Computed values

| compound | theory | Fröhlich coupling constant α of the more strongly coupled carrier (r2SCAN phonons) |
|---|---|---|
| defect chalcopyrite Ga2CdTe4 | r²SCAN's bands and phonons, by Fröhlich's formula | 0.50 |